With DFT-r2SCAN, we obtain for C bound to the Si vacancy in NiSi (nickel monosilicide) (Pnma) (remark: not checked against measurements) a log₁₀(N<sub>vac</sub>/N<sub>host</sub>) for a trapped C fraction of 0.5 at T = 100 °C of -21.0, a log₁₀(N<sub>vac</sub>/N<sub>host</sub>) for a trapped C fraction of 0.5 at T = 400 °C of -11.9 and a log₁₀(N<sub>vac</sub>/N<sub>host</sub>) for a trapped C fraction of 0.5 at T = 800 °C of -7.6.